Calculated properties

r2SCAN+rVV10 run on amorphous phase of Y2Si2O7, one N2 molecule (remark: not checked against measurements; a learned potential made the glass) finished: solution energy E_sol at the lowest-energy site (gas-phase reference, negative = bound, median over 5 simulation cells) = 0.27 eV, ΔE_sol with ZPE (most stable site, relative to the free gas, < 0 if bound, median of 5 cells) = 0.34 eV
r2SCAN+rVV10 run on H-covered 2×2 AlN(0001) with adsorbed N adatoms, reaction CH3(g) + H* → CH4(g) (abstraction by a radical) at a surface N adatom, 1.00 nm² surface cell finished: zero-point energy correction to the transition-state energy relative to the separated reactants = -0.02 eV, ZPE correction to the reaction energy, separated reactants → separated products = 0.09 eV
HSE06 + one-dimensional multiphonon theory run on gallium monophosphide, V_P, net magnetization 1 μB (q = 0), 0 μB (q = -1) (remark: one charge is never the lowest (negative U); from an extrapolated curve; other routes probably dominate; such values missed their lab check badly, and real capture can be far faster) finished: direct NMP hole capture cross section, 300 K, charge state -1 = 4.3e-17 cm², direct NMP hole capture cross section, 150 K, charge state -1 = 2.1e-18 cm², direct NMP hole capture cross section, 450 K, charge state -1 = 2.7e-16 cm², nonradiative hole capture coefficient at 300 K, direct multiphonon emission, for a centre initially in charge state -1 = 6.1e-10 cm³/s, local Arrhenius activation energy of the cross-section for capturing a hole at charge -1, near 300 K = 0.12 eV
PBE0-D3(BJ)/SMD//B3LYP-D4 run on Si-N bond scission by aqueous H3PO4 in Si(OH)3-NH2 (a model cluster for Si3N4), no additional explicit waters, 1 M etchant, associative pathway (remark: this method missed its lab check; the change with temperature is unreliable; ωB97M-V's Si-N barriers are far below those from measured etch rates) finished: common logarithm of the transition-state theory (TST) rate per bond per second in 1 molar etchant at 80 °C = 9.5, common logarithm of the transition-state theory (TST) rate per bond per second in 1 molar etchant at 160 °C = 10.5
DD-PBE0 on HSE06 geometries run on hafnium zirconate (space group Pc), nearest-neighbor Al_Zr–La_Hf pair, polar orthorhombic phase, Hf and Zr in alternate (001) planes, charge -1, spin 1/2, about C1 symmetry, nucleus: O with 1 O at 2.11 Å, 1 Zr at 2.12 Å and 2 Hf at 2.13 to 2.17 Å, 2.11 Å from the atom with the most spin (remark: this charge is never the stable one) finished: isotropic ¹⁷O hyperfine constant A_iso = -68.1 MHz, electron–nuclear dipolar coupling constant T for ¹⁷O (A∥ = A_iso + 2T) = -75.4 MHz, ¹⁷O quadrupolar coupling constant C_Q = -6.50 MHz, net spin within the atom's Voronoi cell = 0.455 electrons
LAK ΔSCF on r2SCAN geometries run on amorphous phase of In-Ga-Zn-O with 2:3:1 cation stoichiometry, O atom (neighbours Ga at 1.86 Å (which has 4 O), Ga at 1.93 Å (5 O), In at 2.24 Å (6 O); 2.55 Å from the defect) at interstitial H (charge -1; as H on metal; nearest metals Ga at 1.7 Å, Zn at 1.7 Å, Ga at 2.5 Å, In at 3.5 Å and In at 3.6 Å) (remark: not checked against measurements; a learned potential made the glass; usually not the lowest form at this charge; includes a lasting rearrangement of the glass; without the cell's charged background, about 0.2 eV higher per unit of positive charge) finished: oxygen 1s core-level binding energy minus its mean value in the film without defects = -0.22 eV
ωB97X-D3(BJ) run on exit-channel complex of the protolysis RuHCl3(g) + H2(g) → RuH2Cl2(g) + HCl(g), singlet spin state finished: r(H–H) for the extra bond between the two reactant fragments = 1.02 angstrom, H–H Mayer bond order (additional bond between the reactants) = 0.36, net charge of the first reactant fragment from Hirshfeld population analysis = -0.17 e
HSE06 run on SiO2 on Si(001), Si dangling bond (backed by three Si, a centre of the Pb family) near the interface, 0.9 Å into the Si from interface 1, total charge 0, reaction: Si• + H2 → Si-H + H (remark: one path at one site in one model; the released atom ends up bonded, not free; this method missed its lab check) finished: forward barrier height = 0.51 eV
HISS run on one H substituting for O in amorphous Al-Sn-Zn oxide (Al:Sn:Zn = 1:2:4), site-averaged, Fermi level at the conduction band minimum (n-type limit), ½O2 and ½H2 references (remark: a learned potential made the glass; not checked against measurements) finished: charged-state formation energy (q = +1) = 3.55 eV
r2SCAN on r2SCAN+rVV10 geometries run on hydroxylated (0001) slab of wurtzite ZnO (bridging OH: 5.6 nm⁻²), surface O atom (bonded to H and Zn, and to Ga of the adsorbate; 0.6 Å above the adsorbate-free surface's top heavy atom) beside the adsorbed product of the step O-H* + Ga(NMe2)3 → O-Ga(NMe2)2* + HNMe2, adsorbate coverage of 0.92 per nm² (remark: the slab has an unscreened polarization field; the product may have lower forms) finished: Bader charge on O in the ground state = -1.28 e, Bader charge on core-ionised O, counting the hole's positive charge = -0.82 e
r2SCAN run on amorphous phase of In-Ga-Zn-O with 3:1:1 cation stoichiometry, O atom (bonded to 3 In; to 4 In without the defect; 3.63 Å from the defect) at interstitial H (charge -1; as a hydroxyl; nearest metals Ga at 2.6 Å, Ga at 2.7 Å, In at 2.7 Å, In at 2.8 Å and In at 3.2 Å) (remark: not checked against measurements; a learned potential made the glass; metals trap two of the electrons, and in HSE06 such forms are almost never as stable as charge +1; without the cell's charged background, about 0.2 eV higher per unit of positive charge; with the core hole its sign may differ) finished: initial-state chemical shift of the O 1s binding energy from its mean in the defect-free film = -0.25 eV, O 1s BE shift (initial state only, same atom, defective minus pristine) = -0.67 eV
HSE06 on r2SCAN geometries run on amorphous gallium zinc oxide with an atomic Ga:Zn ratio of 2:1, Ga atom (bonded to 5 O; 3.30 Å from the defect) at interstitial H (charge -1; as H on metal; nearest metals Zn at 1.7 Å, Ga at 1.7 Å, Ga at 3.2 Å, Ga at 3.3 Å and Ga at 3.4 Å) (remark: such values missed their lab check; a learned potential made the glass; usually not the lowest form at this charge; includes a lasting rearrangement of the glass) finished: ⁷¹Ga quadrupolar coupling constant C_Q = 15.2 MHz
G0W0 from r2SCAN + r2SCAN relaxation energies run on rhombohedral BaTiO3 (space group R3m), Ir on Ti's site (remark: spin-orbit coupling matters here, and is left out; less sure for a partly filled d or f shell; a charge may not be stable; the host's gap is unsure; not converged with the cell's size; not checked against measurements) finished: acceptor ionization energy (0/-) = 1.90 eV
ωB97X-D3(BJ) run on gas-phase oxidative addition Ir(MeCp) + SiHCl3 → IrH(SiCl3)(MeCp) (remark: an atom bridges the metal and another atom in the product) finished: d(Si–H) of the broken bond in the product = 2.46 angstrom, Mayer bond order of the broken Si-H bond in the product = 0.10, r_Ir–Si (new bond, product geometry) = 2.22 angstrom, Mayer bond order (MBO) of the newly formed Ir–Si bond in the product = 1.09, r_Ir–H (new bond, product geometry) = 1.59 angstrom, Mayer bond order (MBO) of the newly formed Ir–H bond in the product = 0.84
r2SCAN run on V_N + F near the Si3N4/Si(001) interface, at a depth of 0.3 Å in amorphous Si3N4 from interface 1 (remark: one site in one model; the carrier is trapped on other atoms nearby; the defect moves or rebonds away from this site; includes a wider rearrangement of the stack; not checked against measurements) finished: E_B for F relative to F_i 4.5 Å into a-Si3N4 (E_F at Si VBM, E_B > 0 bound) = 4.29 eV
harmonic transition-state theory on r2SCAN+rVV10//rev-vdW-DF2 run on the reaction CCHCH2O* + O* → CCHCHO* + OH* on Pt(111) (remark: the same calculation in rev-vdW-DF2 missed its lab check on barriers) finished: log10 of the forward rate coefficient in s⁻¹ per surface site at 200 °C, for unit coverages of the reactants = -0.5, log10 of the forward rate coefficient in s⁻¹ per surface site at 300 °C, for unit coverages of the reactants = 1.9, log10 of the forward rate coefficient in s⁻¹ per surface site at 400 °C, for unit coverages of the reactants = 3.6, base-10 logarithm of the per-site reverse rate constant in s⁻¹ at 300 °C and unit coverages = -3.5
HSE06 run on α-quartz GeO2 (space group P3121), Hf on Ge's site next to Si on Ge's site, charge +1, spin 1/2, about C1 symmetry, nucleus: O with 1 Si at 1.61 Å and 1 Ge at 1.76 Å, 2.57 Å from the atom with the most spin (remark: HSE06, which gave the structure, may spread the hole too far) finished: principal component of A(¹⁷O) with the smallest absolute value = 3.51 MHz, ¹⁷O A-tensor eigenvalue of intermediate magnitude = 4.20 MHz, ¹⁷O principal hyperfine coupling constant (largest in magnitude) = -13.9 MHz, core-polarisation term of the isotropic ¹⁷O HFCC = 4.88 MHz
r2SCAN molecular dynamics run on F-modified MgO(100) (O → 2 F, 2.8 per nm²), initially bare, recoil ejection of MgF4 from the surface, kick along the outward normal to the group MgF4 as a whole with ligands that it shared with its neighbours, which has 4 F-Mg bonds to the surface and whose Mg is outermost, 1.41 nm² cell at 0 K, one trajectory after a recoil of 17.76 eV (remark: the fragment may still share charge with the slab where its flight was stopped) finished: Δz(MgF4, t = 8.98 fs) = 0.510 angstrom, Δz(MgF4, t = 19.59 fs) = 1.07 angstrom, Δz(MgF4, t = 28.74 fs) = 1.51 angstrom, Δz(MgF4, t = 40.22 fs) = 2.01 angstrom, Δz(MgF4, t = 54.34 fs) = 2.58 angstrom
DD-PBE0 on HSE06 geometries run on anatase titanium(IV) oxide (space group I4_1/amd), Mn_Ti, charge -2, spin 5/2, about D2d symmetry, nucleus: O with 2 Ti at 1.86 to 1.87 Å and 1 Mn at 2.19 Å, 2.19 Å from the atom with the most spin, mean of 2 alike finished: isotropic ¹⁷O hyperfine constant A_iso = -7.65 MHz, electron–nuclear dipolar coupling constant T for ¹⁷O (A∥ = A_iso + 2T) = -1.17 MHz, net spin within the atom's Voronoi cell = 0.052 electrons
ωB97M-V//r2SCAN+rVV10 run on iPrOH adsorbed on bare hexagonal La2O3(0001), coverage 0.83 per nm², intact finished: electronic adsorption energy ΔE_ads, exothermic negative = -0.88 eV
HSE06 run on α-quartz silicon(IV) oxide, nearest-neighbor Hf_Si–F_i pair, charge-state-specific ground-state geometry (remark: not checked against measurements) finished: relaxation volume for q = -1, E_F at the VBM = 49.5 Å^3, relaxation volume in charge state -1 with the Fermi level at the conduction band minimum = 32.6 Å^3, ∂E^f/∂ε_biax, (001) plane, tensile ε > 0, q = -1, E_F = VBM = -237 meV/%, lowest slope of formation energy vs. tensile strain among defect orientations, uniaxial stress along [100], charge -1, Fermi level at the valence band maximum = -158 meV/%, max. dE_f/dε over orientations (uniaxial stress ∥ [100], tensile ε > 0, q = -1, E_F = E_VBM) = -72 meV/%
r2SCAN with HSE06 band edges run on zirconium(IV) silicate (space group I4_1/amd), Al_i (remark: a lower state may be missing; the host's gap may be too narrow; the carriers probably lie mostly on the host's atoms) finished: (+/0) defect level above the top of the valence band = 5.58 eV, donor ionization energy (+/0) = 0.87 eV
transition-state theory with Eckart tunneling on ωB97M-V//ωB97X-D3(BJ) run on the gas-phase protolysis Ta(CH3O)4(OH) + H2O → Ta(CH3O)3(OH)2 + CH3OH (remark: this method missed its lab check on rates; overstated, as the saddle lies below the reactants) finished: log10 of the fraction of collisions leading to reaction at 100 °C (high-pressure limit) = -3.0, log10 of the fraction of collisions leading to reaction at 200 °C (high-pressure limit) = -3.4, log10 of the fraction of collisions leading to reaction at 300 °C (high-pressure limit) = -3.6, log10 of the fraction of collisions leading to reaction at 400 °C (high-pressure limit) = -3.7
optB88-vdW//rev-vdW-DF2 run on conversion of the ring species cyclo[CH(O)CHCHCHCH]* to cyclo[CCHCH(O)CHCH]* with release of H* onto Ir(100) (remark: not checked against measurements) finished: energy of reaction with all species adsorbed separately = 0.40 eV
r2SCAN+rVV10 run on initially unpassivated GaN(10-10) with hydrogen adsorbed to an areal density of 4.1 atoms/nm², 0.99 nm² surface cell finished: surface-modification-induced change in vacuum level relative to the electrostatic potential at the slab center = -0.05 eV
rev-vdW-DF2 run on reaction Co(Me-amd)2* → Co(CH3NC(CH3)NCH2)(Me-amd)* + H* on Co/Si-terminated CoSi2(110), Me-amd: N,N'-dimethylacetamidinate (remark: this method puts whole depositions too far uphill) finished: energy of reaction with all species adsorbed separately = -0.28 eV
ωB97M-V/SMD//B3LYP-D4 run on intermediate state in In-N bond cleavage by HF(aq) in InN modeled as the cluster InCl2(H2O)-NHIn(OH)2(H2O), 3 further explicit waters, etchant at 1 mol/L, a path on which the metal first binds the new group; at this point: with the bond whole and a new group other than water on the metal finished: Wiberg index of the scissile In–N bond to the leaving group = 0.41, q_IAO(central In) = 1.32 e, IAO charge q(N) of the leaving atom = -1.00 e, Wiberg bond order (WBO) of the new indium–fluorine bond = 0.34
harmonic transition-state theory on optB88-vdW//rev-vdW-DF2 run on reaction SiH4* → SiH3* + H* on Ni-terminated δ-Ni2Si(100) (axes b < a < c) precovered with 5.7 CO per nm², surface cell area 1.05 nm² (remark: the same calculation in rev-vdW-DF2 missed its lab check on clean surfaces' barriers; the layer rearranges into a higher form than its reference, and a lower one may exist; it may split as it lands; no saddle was found on the path) finished: 200 °C forward rate constant, log10(k/s⁻¹) = 12.5, 300 °C forward rate constant, log10(k/s⁻¹) = 12.7, 400 °C forward rate constant, log10(k/s⁻¹) = 12.8
HSE06 on r2SCAN geometries run on amorphous indium gallium oxide with an atomic In:Ga ratio of 1:2, O atom (bonded to 2 In and 1 Ga; 3.43 Å from the defect) at an O vacancy holding two H (charge 0; as two H on metals; the missing O was bonded to 1 In and 2 Ga; nearest metals Ga at 2.0 Å, Ga at 2.2 Å, In at 2.3 Å, Ga at 2.8 Å and Ga at 3.5 Å) (remark: such values missed their lab check; a learned potential made the glass) finished: ¹⁷O quadrupolar coupling constant C_Q = 4.85 MHz
r2SCAN with semicore states run on amorphous Ga-Zn oxide (Ga:Zn = 1:1), O atom (bonded to 1 Ga and 2 Zn at 1.82 to 2.00 Å), defect-free, quenched sample 6 (remark: such values missed their lab check; a learned potential made the glass) finished: ¹⁷O quadrupolar coupling constant C_Q = 5.41 MHz
rev-vdW-DF2 run on gaseous Fe(tBu-dad)2, from the crystal with space group Pnma, 4 formula units per primitive cell finished: μ = 0.24 D, mean Fe-N bond length = 1.883 angstrom
rev-vdW-DF2//r2SCAN+rVV10 run on H-covered Si(110) surface, apart from the reacting sites, reaction Ge2H6(g) → Ge2H5* + H* (dissociative adsorption) at two top atoms that face each other across a trough (bare Si and bare Si), 1.25 nm² surface cell (remark: not checked against measurements) finished: adsorption energy prior to reaction, negative for binding = -0.49 eV, reaction energy from separated reactants to product = -2.63 eV